InP (F-43m) with 6.25% of the In atoms replaced by Cd (1.2×10²¹ cm⁻³), periodically arranged neutral impurities, cell dimensions from r2SCAN+rVV10 for the undoped crystal, no spin-orbit interaction | r2SCAN (remark: the same calculation in HSE06 missed its lab check) | computed change in the band gap on doping (between the host-like band edges) -0.012 eV